Simulation summary

## amorphous InGaZnO4 of low density (5.53 g/cm³), O atom (of a hydroxyl; neighbours Ga at 1.87 Å (which has 4 O), In at 2.22 Å (6 O); H at 0.980 Å; 0.98 Å from the defect) at interstitial H (charge +1; as a hydroxyl; nearest metals Ga at 2.4 Å, In at 2.7 Å, Ga at 2.8 Å, Zn at 2.9 Å and Ga at 2.9 Å)
LAK with a full core hole on r²SCAN geometries results
remark: such values missed their lab check; a learned potential made the glass
O K-edge onset energy relative to that of the same atom in the defect-free cell: 1.80 eV
change in oxygen K-edge X-ray absorption centroid energy from that of the same atom without the defect: 0.71 eV